{"formula": "F-atom loss on electron ionization of gaseous CF2I2 (products: CFI2⁺ + F + 2 e⁻)", "xc": "CCSD(T)//ωB97X-D3(BJ)", "thermochemical threshold at 0 K [eV]": 12.33}
{"formula": "the gas-phase dissociative ionization e⁻ + TiF(NH2) → Ti(NH2)⁺ + F + 2 e⁻", "xc": "r²SCAN-D4//ωB97X-D3(BJ)", "remark": "not checked against measurements", "thermochemical threshold at 0 K [eV]": 12.92}
{"formula": "dissociative electron attachment to gas-phase B2Cl4 yielding BCl2BCl⁻ + Cl", "case": "parent molecule: diboron tetrachloride", "xc": "ωB97M-V//ωB97X-D3(BJ)", "remark": "not checked against measurements; a ground state's spin is unsure", "thermochemical threshold at 0 K [eV]": 3.25}
{"formula": "the gas-phase ion-pair formation e⁻ + HI → I⁺ + H⁻ + e⁻", "xc": "r²SCAN-D4//ωB97X-D3(BJ)", "remark": "not checked against measurements", "thermochemical threshold at 0 K [eV]": 12.68}
{"formula": "gas-phase dissociative electron attachment e⁻ + ZnCl(NMe2) → Zn(NMe2) + Cl⁻", "xc": "B2GP-PLYP-D3(BJ)//ωB97X-D3(BJ)", "remark": "not checked against measurements", "thermochemical threshold at 0 K [eV]": 1.02}
{"formula": "gas-phase dissociative ionization e⁻ + Ta(NtBu)H3 → TaH3⁺ + NtBu + 2 e⁻", "xc": "CCSD(T)//ωB97X-D3(BJ)", "remark": "not checked against measurements", "thermochemical threshold at 0 K [eV]": 14.58}
{"formula": "gas-phase dissociative ionization e⁻ + Hf(MeCp)2Me → Hf(MeCp)2 + CH3⁺ + 2 e⁻", "xc": "r²SCAN-D4//ωB97X-D3(BJ)", "remark": "not checked against measurements; a ground state's spin is unsure", "thermochemical threshold at 0 K [eV]": 13.21}
{"formula": "the gas-phase dissociative electron attachment e⁻ + SiH3(CF3) → SiH3 + CF3⁻", "xc": "r²SCAN-D4//ωB97X-D3(BJ)", "remark": "not checked against measurements", "thermochemical threshold at 0 K [eV]": 1.80}
{"formula": "gas-phase dissociative ionization e⁻ + RhCp(CO)(OH2) → Rh(CO)(OH2) + Cp⁺ + 2 e⁻", "xc": "PBE0-D3(BJ)//ωB97X-D3(BJ)", "remark": "not checked against measurements", "thermochemical threshold at 0 K [eV]": 11.03}
{"formula": "gas-phase dissociative ionization e⁻ + IrCp(CO)(NMe3) → IrCp(NMe3) + CO⁺ + 2 e⁻", "xc": "ωB97M-V//ωB97X-D3(BJ)", "remark": "not checked against measurements", "thermochemical threshold at 0 K [eV]": 16.92}
{"formula": "gas-phase dissociative electron attachment e⁻ + SiH(NHMe) → Si(NHMe)⁻ + H", "xc": "ωB97M-V//ωB97X-D3(BJ)", "remark": "not checked against measurements; a ground state's spin is unsure", "thermochemical threshold at 0 K [eV]": 3.30}
{"formula": "gas-phase dissociative ionization e⁻ + BMe2(OEt) → BMe2⁺ + OEt + 2 e⁻", "xc": "r²SCAN-D4//ωB97X-D3(BJ)", "remark": "not checked against measurements; a structure keeps a stray imaginary mode", "thermochemical threshold at 0 K [eV]": 11.56}
{"formula": "RuI⁻ + CO channel of dissociative attachment to RuI(CO) in the gas phase", "xc": "ωB97M-V//ωB97X-D3(BJ)", "remark": "not checked against measurements; a ground state's spin is unsure", "thermochemical threshold at 0 K [eV]": 0.11}
{"formula": "Ti(NH2)⁻ + NH2 channel of dissociative attachment to Ti(NH2)2 in the gas phase", "xc": "r²SCAN-D4//ωB97X-D3(BJ)", "remark": "not checked against measurements", "thermochemical threshold at 0 K [eV]": 3.49}
{"formula": "gas-phase dissociative electron attachment e⁻ + TiMeF → TiF + CH3⁻", "xc": "r²SCAN-D4//ωB97X-D3(BJ)", "remark": "not checked against measurements", "thermochemical threshold at 0 K [eV]": 2.74}
{"formula": "F⁻ formation from gaseous BeF2 by electron-induced ion-pair dissociation, leaving BeF⁺", "xc": "ωB97M-V//ωB97X-D3(BJ)", "remark": "not checked against measurements", "thermochemical threshold at 0 K [eV]": 12.78}
{"formula": "the gas-phase dissociative ionization e⁻ + pyrimidine → C4H3N2 (SMILES [c]1cncnc1) + H⁺ + 2 e⁻", "xc": "r²SCAN-D4//ωB97X-D3(BJ)", "thermochemical threshold at 0 K [eV]": 18.22}
{"formula": "gas-phase dissociative electron attachment e⁻ + ZnMe(NEtMe) → Zn(NEtMe)⁻ + CH3", "xc": "CCSD(T)//ωB97X-D3(BJ)", "remark": "not checked against measurements", "thermochemical threshold at 0 K [eV]": 1.97}
{"formula": "the gas-phase ion-pair formation e⁻ + FeBr2(CO)2 → FeBr2(CO)⁻ + CO⁺ + e⁻", "xc": "ωB97M-V//ωB97X-D3(BJ)", "remark": "not checked against measurements", "thermochemical threshold at 0 K [eV]": 12.27}
{"formula": "O⁻ formation from gaseous SbO2 by electron-induced ion-pair dissociation, leaving SbO⁺", "xc": "PBE0-D3(BJ)//ωB97X-D3(BJ)", "remark": "not checked against measurements", "thermochemical threshold at 0 K [eV]": 9.87}
{"formula": "gas-phase reaction e + FeBr(CO)4 → Fe(CO)4 + Br⁺ + 2e", "xc": "r²SCAN-D4//ωB97X-D3(BJ)", "remark": "not checked against measurements; a ground state's spin is unsure", "thermochemical threshold at 0 K [eV]": 14.47}
{"formula": "gas-phase dissociative electron attachment e⁻ + Et2S2 → CH3CH2SSCH2 + CH3⁻", "case": "parent molecule: diethyl disulfide", "xc": "ωB97M-V//ωB97X-D3(BJ)", "remark": "not checked against measurements", "thermochemical threshold at 0 K [eV]": 3.52}
{"formula": "electron-induced heterolytic cleavage of gas-phase B(CF3) into the B cation and the CF3 anion", "xc": "CCSD(T)//ωB97X-D3(BJ)", "remark": "not checked against measurements", "thermochemical threshold at 0 K [eV]": 9.85}
{"formula": "gas-phase dissociative ionization e⁻ + AlH(OMe) → Al(OMe)⁺ + H + 2 e⁻", "xc": "B2GP-PLYP-D3(BJ)//ωB97X-D3(BJ)", "remark": "not checked against measurements", "thermochemical threshold at 0 K [eV]": 10.03}